DFT results

transition-state theory on r2SCAN+rVV10 predicts that a single Ir adatom at an A step (with a square microfacet), with In in every second site of its edge, of Ir(111) (remark: this method missed its lab check on barriers; the adatom is metastable, as it's lower once it enters or rearranges the surface; the added element's arrangement is assumed) has a single-path rate of adatom descent at the step via the hopping mechanism at 25 °C of 3.4e-06 s⁻¹, a single-path rate of adatom descent at the step via the hopping mechanism at 100 °C of 0.013 s⁻¹, a single-path rate of adatom descent at the step via the hopping mechanism at 250 °C of 150 s⁻¹ and a single-path rate of adatom descent at the step via the hopping mechanism at 400 °C of 26000 s⁻¹.

r²SCAN gives Pt on Ga's site in InGaZnO4 [P2/m] (Ga and Zn ordered in rows, charge -1) (remark: such values missed their lab check) an initial-state O 1s core-level shift (CLS) in binding energy vs. pristine bulk, mean over 2 atoms 2.0 Å from the defect centre of -0.40 eV, an initial-state ΔEB(O 1s), defective minus perfect crystal, for a single atom 2.1 Å from the defect centre (lower signed value of 2 site types there) of 0.00 eV, an initial-state O 1s core-level binding energy shift relative to the pristine crystal for an atom 2.1 Å from the defect center (higher value of 2 inequivalent site types at that distance) of 0.22 eV, an O 1s initial-state CLS (binding-energy scale, perfect-crystal reference) of one atom at a distance of 2.7 Å from the defect centre of -1.34 eV, an O 1s initial-state CLS (binding-energy scale, perfect-crystal reference) of one atom at a distance of 3.5 Å from the defect centre of -0.33 eV and an initial-state O 1s core-level shift (CLS) in binding energy vs. pristine bulk, mean over 2 atoms 4.1 Å from the defect centre of -0.58 eV.

LDA on r2SCAN geometries predicts that shear displacement of 1/2[1-10] across the (111) slip plane in CoSi₂ [Fm-3m] (slip between atomic layers 1.49 Å apart, 2% in-plane biaxial compression) (remark: not checked against measurements) has an unstable stacking-fault energy, also relaxed sideways of 1757 mJ/m².

r²SCAN predicts that N on O's site in amorphous In-Zn oxide (In:Zn = 1:1) (at an O site originally bonded to In at 2.08 Å, In at 2.12 Å, In at 2.15 Å) (remark: a learned potential made the glass; not checked against measurements, and a related check on crystals missed; a single hole may be bound too weakly; one site in one model; may include the glass's own relaxation; includes a lasting rearrangement of the glass; the holes would rather be in the valence band) has a (+1/0) CTL below the CBM of 1.15 eV and a (+1/0) CTL above the VBM of -0.28 eV.

ωB97M-V//PBE0-D3(BJ) predicts that the gas-phase reaction Zr(NEtMe)4 + HF → ZrF(NEtMe)3 + HNEtMe (remark: not checked against measurements; the reactants first form a complex; the barrier from the reactants' complex may be much higher) has a one-step barrier height in enthalpy at 298 K with respect to the free reactants of -48.0 kJ/mol, a ΔG‡ (298 K, 1 bar), one step, relative to separated reactants of 0.0 kJ/mol, a ΔG‡ (500 K, 1 bar), one step, relative to separated reactants of 32 kJ/mol and a ΔG‡ (700 K, 1 bar), one step, relative to separated reactants of 65 kJ/mol.

LDA predicts that a 5-layer stack of MoS2 in AbA BcB CbC BaB AbA stacking (stacking notation starts at the bottom, capitals mark anions) (remark: not checked against measurements) has a lattice const. (fixed to the 1L value) of 3.120 Å, an electrostatic potential jump from the vacuum below to the vacuum above of -166.4 mV and a 2D polarization Pz (+z upward, normal to the layers) of -1.473 pC/m.

PBE0-D3(BJ)//ωB97X-D3(BJ) gives the process e⁻ + InCl(OH) → InCl + OH⁻ (dissociative attachment, gas phase) (remark: not checked against measurements) a 0 K thermochemical threshold energy of 0.02 eV.

r²SCAN predicts that Ti on Si's site in diamond cubic Si [Fd-3m] (net spin 0 μB at charge 0 and 1 μB at charge -1) (remark: one charge would lose its carrier to a band; this method missed its lab check) has a (0/−1) CTL above the VBM of 0.80 eV and a (0/−1) CTL below the CBM of -0.03 eV. As measured, Si (Fd-3m) has a defect level above the valence band of 0.26 eV (for Ti, acceptor) and a defect level below the conduction band of 0.09 eV (single crystal, for Ti, acceptor, -/0, DLTS).

LAK on r2SCAN geometries predicts that an O atom (bonded to 1 In and 2 Ga; 2.49 Å from the defect) at an O vacancy holding one H (charge -1; as H on metal; the missing O was bonded to 1 In, 2 Ga and 1 Zn; nearest metals Ga at 1.8 Å, In at 2.0 Å, In at 2.2 Å, Zn at 2.5 Å and In at 3.2 Å) in a-In–Ga–Zn–O with cation ratio In:Ga:Zn = 1:2:1 (remark: such values missed their lab check; a learned potential made the glass; the structure isn't a minimum in HSE06; metals trap two of the electrons, and in HSE06 such forms are almost never as stable as charge +1) has a ¹⁷O NMR quadrupolar coupling parameter C_Q of 4.76 MHz.

ωB97M-V//ωB97X-D3(BJ) predicts that the gas-phase dissociative electron attachment e⁻ + SnCl3 → SnCl2 + Cl⁻ (remark: not checked against measurements) has a 0 K thermochemical threshold energy of -1.74 eV.

LAK on r2SCAN geometries predicts that zirconium-doped P6₃mc ZnO with 2.08% substitution on the zinc sublattice (8.8×10²⁰ dopant atoms/cm³) (neutral dopants in a periodic supercell, undoped r2SCAN lattice parameters, without SOC) (remark: the same calculation in HSE06 missed its lab check) has an optical effective mass along the c axis (undoped host, rigid bands, same electron concentration) of 0.508 m_0 and a m_opt,⊥c (undoped host, RBA, matched electron concentration) of 0.526 m_0.

scalar-relativistic MP2 gives an isolated pair of neutral Pd and Os atoms (lowest electronic state found, head-on collision, by centre-of-mass energy) (remark: not checked against measurements; lacks spin-orbit coupling, which matters here; less sure, as one determinant describes the pair poorly) a minimum internuclear distance at a collision energy of 1 eV of 1.902 Å, a minimum internuclear distance at a collision energy of 3 eV of 1.816 Å and a minimum internuclear distance at a collision energy of 10 eV of 1.632 Å.

r²SCAN predicts that zinc blende Al0.67Sc0.33N with Ge on 6.25% of the cation sites and compensating vacancies on 2.08% of the cation sites (stress-free, one quasi-random Al28Sc16Ge3N48 cell) (remark: not checked against measurements) has a lattice constant a of 4.549 Å.

LDA on r2SCAN+rVV10 geometries predicts that a free-standing (010) film of 6 cation layers cut from monoclinic (P21/c) HfO2 (with 2 H2O taken up on each face per 26 Å² cell) (remark: not checked against measurements) has a relative energy (references: bulk monoclinic P21/c and free H₂O, 0 K) of -153.1 meV per cation.

r²SCAN predicts that an O atom (bonded to 1 In and 3 Zn; 1.82 Å from the defect) at an O vacancy (charge +2; the missing O was bonded to 2 In and 2 Zn; nearest metals In at 1.6 Å, Zn at 2.8 Å, In at 2.8 Å, Zn at 3.2 Å and Zn at 3.2 Å) in indium zinc oxide (amorphous, 1 In per 3 Zn) (remark: such values missed their lab check; a learned potential made the glass; includes a lasting rearrangement of the glass; the sign means little, as η is near 1) has a ¹⁷O NMR quadrupolar coupling parameter C_Q of 4.15 MHz and a ηQ of 0.99.

LDA predicts that Hf₀.₅Zr₀.₅O₂ (polar orthorhombic Pca2₁) doped with Al on 6.25% of the cation sublattice and charge-balanced by vacancies on 1.56% of O sites (epitaxially strained to the (001) plane of the polar phase at -1% biaxial strain, in its own lowest-energy orientation, single Hf₁₅Zr₁₅Al₂O₆₃ SQS) (remark: not checked against measurements) has an energy difference from the polar Pca2_1 film, E − E_film(Pca2_1) of 0.0 meV per formula unit.

rev-vdW-DF2//r2SCAN+rVV10 predicts that CH₂ on an amorphous SiO₂ film surface with [OH] = 4.1 nm⁻² (0.69 intact molecules per nm²) (remark: the same calculation in r2SCAN+rVV10 missed its lab check; one small patch, and a learned potential made the glass; the surface is metastable, as it has a lower form; at best metastable, as a reacted form is lower in r2SCAN+rVV10) has a ΔE_ads (negative means binding) of -0.17 eV.

r2SCAN+rVV10 predicts that regular Hf-O bond near the a-HfO₂/a-In₂O₃ interface (2.0 Å into the amorphous HfO2 from interface 1, total charge 0, reaction: among the atoms of Hf-O + HF, a step that breaks In-O, In-O, In-O, In-O, In-O, Hf-O, Hf-O, Hf-F, Hf-O, Hf-O and Hf-F and forms In-O, In-O, In-O, In-O, Hf-O, Hf-O, Hf-F, Hf-F, Hf-O and Hf-O) (remark: one path at one site in one model; may include a change elsewhere in the stack; not checked against measurements) has an energy of the initial state with respect to the neutral site plus free HF of -1.29 eV and a final-state energy on the reaction path, measured from the unreacted neutral site and isolated HF of -0.75 eV.

CCSD(T)//ωB97X-D3(BJ) predicts that the gas-phase dissociative electron attachment e⁻ + SiH3(OtBu) → SiH3⁻ + OtBu (remark: not checked against measurements) has a 0 K thermochemical threshold energy of 3.42 eV.

ωB97M-V//ωB97X-D3(BJ) gives the gas-phase dissociative electron attachment e⁻ + AlCl3(NH3) → AlCl2(NH3) + Cl⁻ (remark: not checked against measurements) a 0 K thermochemical threshold energy of 1.87 eV.

transition-state theory on rev-vdW-DF2//r2SCAN+rVV10 predicts that the reaction Ru(EtCp)(NC4H4) → C11H12NRu* + H* (by C-H scission; Ru(EtCp)(NC4H4) = (ethylcyclopentadienyl)(pyrrolyl)ruthenium) at a full inhibitor layer of (dimethylamino)trimethylsilane (bound by SiMe3(NMe2) → SiC5H14N* + ½ H2; 1.9 per nm²) on pristine Ru(0001) (1.57 nm² slab cell, gas phase at 10 Pa) (remark: not checked against measurements; from a constrained structure, not a true saddle; the inhibitors move aside, over an unknown barrier; the top may be a constrained point on the way into the layer; with estimated vibrations) has an Arrhenius Ea of the reaction from the adsorbed state at 250 °C of 0.71 eV, a log10 of the rate constant from the adsorbed state in s⁻¹ at 250 °C of 5.2, a log10 of the back-reaction rate constant in s⁻¹ at 250 °C of 4.6 and a log10 of the reaction probability per surface collision at 250 °C of -8.1.

DD-PBE0 predicts that H_i defect in amorphous In-Ga-Zn oxide, cation ratio In:Ga:Zn = 3:1:2 (averaged over sites) (remark: a learned potential made the glass; not checked against measurements; only 8 of 28 sites gave a value; in r2SCAN it would probably ionise first at some sites; a larger cell would probably lower r2SCAN's barrier at most sites) has a lowest elementary-step barrier for H leaving a metal to become a hydroxyl, charge -1 of 1.30 eV.

r2SCAN with spin–orbit coupling predicts that NiCuSb2 [P-3m1] (remark: not checked against measurements) has a Fermi surface area (both spin channels included) of 25.8 Å⁻², an average Fermi velocity of 9.02 ×10⁵ m/s and a density of states at the Fermi level of 0.348 states/(eV atom).

HSE predicts that a substitutional aluminum impurity at the zirconium site in HfZrO₄ [Pc] (polar orthorhombic phase, Hf and Zr in alternate (001) planes, charge 0, spin 1/2, about C1 symmetry, nucleus: Zr with 7 O at 2.03 to 2.31 Å, 4.79 Å from the atom with the most spin) (remark: a lower, rearranged state exists; the isotropic part is numerically unsure by about 3 MHz; the isotropic part lacks core polarization) has a ⁹¹Zr isotropic hyperfine coupling constant of -2.24 MHz.

RPBE predicts that PdIn [Pm-3m] (remark: not checked against measurements) has a squared free-carrier (Drude) plasma energy of 54.0 eV².

ωB97M-V/SMD//B3LYP-D4 gives the TS3 structure on the aqueous-phase pathway for Si–Ge scission of SiH(GeH₃)F-GeH₃ (a molecular model of SiGe) by the HF₂⁻ anion (3 further explicit waters, etchant at 1 mol/L, associative path; at this point: Si-F forms and H transfer) a central Si atomic charge (IAO) of 1.34 e, an IAO charge on the leaving Ge of -0.38 e and a Wiberg bond index (WBI) for the incipient Si–F bond of 0.14.

transition-state theory on PBE0-D3(BJ) gives the gas-phase reaction SnBr4 + NH3 → SnBr3(NH2) + HBr (remark: not checked against measurements; the saddle lies below the separated products; the barrier from the reactants' complex may be much higher) a decadic logarithm of the rate per molecule (s⁻¹) at T = 200 °C with 100 Pa of the co-reactant of -3.8, a decadic logarithm of the rate per molecule (s⁻¹) at T = 300 °C with 100 Pa of the co-reactant of -2.5 and a decadic logarithm of the rate per molecule (s⁻¹) at T = 400 °C with 100 Pa of the co-reactant of -1.6.

GGA-PBEsol gives Ga-segregated Cu(111)/Ru(0001) coincidence interface (area per solute 0.72 nm², surface cell ratio 13:12, relative rotation 16.1°, residual Ru strain -2.7% / -2.7%) (remark: the same calculation in r2SCAN missed its lab check; an idealized interface, with no sites tried inside the Ru; the conductor would break within itself first) a free-surface minus interface segregation energy per solute atom (Rice-Wang, negative = embrittling), with the solute on the Cu fracture surface of -0.17 eV.

transition-state theory on CCSD(T)//PBE0-D3(BJ) predicts that the gas-phase reaction Te(tBu)2 + HF → Te(tBu)F + isobutane (remark: not checked against measurements; the barrier from the reactants' complex may be much higher) has a decadic logarithm of the rate per molecule (s⁻¹) at T = 200 °C with 100 Pa of the co-reactant of -20.4, a decadic logarithm of the rate per molecule (s⁻¹) at T = 300 °C with 100 Pa of the co-reactant of -16.3 and a decadic logarithm of the rate per molecule (s⁻¹) at T = 400 °C with 100 Pa of the co-reactant of -13.4.

PBE0-D3(BJ)/SMD//B3LYP-D4 gives the aqueous cleavage of the Si-O bond of Si(NH2)(OH)2-OSiH3 (a cluster model of silicon oxynitride) by water (helped by H3PO4) (3 further explicit waters, etchant at 1 mol/L, associative path) (remark: this method missed its lab check) a ΔG(separated reactants → reactant complex) at 25 °C of -9.5 kJ/mol, a free energy of the Si–O bond-forming transition state TS1 relative to the isolated reactants at 25 °C of 11.8 kJ/mol, a ΔG of the first intermediate (adduct) vs. separated reactants at 25 °C of 2.6 kJ/mol, a ΔG(IM2) relative to isolated reactants (adduct, T = 25 °C) of -6.6 kJ/mol, a G(INT3, adduct) − G(separated reactants) at 25 °C of 15.2 kJ/mol and a ΔG(TS4) vs. separated reactants (Si–O cleavage, 25 °C) of 36.2 kJ/mol.

PBEsol on r2SCAN geometries gives vacancy-mediated migration of silicon in HfN [Fm-3m] (at a N lattice site with a paired N vacancy, rich limits bounded by the pure elements or by spontaneously forming vacancies, no competing compounds included) (remark: the same calculation in r2SCAN missed its lab check; diffusion in real samples may be far faster) a Q with thermal equilibrium vacancies (Hf-rich limit) of 3.40 eV and a Q with thermal equilibrium vacancies (N-rich limit) of 5.29 eV.

HSE06 on r2SCAN geometries predicts that an O atom (bonded to 3 In and 1 Ga; 3.40 Å from the defect) at interstitial H (charge -1; as H on metal; nearest metals Ga at 1.8 Å, In at 1.8 Å, In at 2.9 Å, Ga at 3.0 Å and Ga at 3.3 Å) in indium gallium oxide (amorphous, 2 In per 1 Ga) (remark: such values missed their lab check; a learned potential made the glass; usually not the lowest form at this charge) has a ¹⁷O NMR quadrupolar coupling parameter C_Q of 3.27 MHz.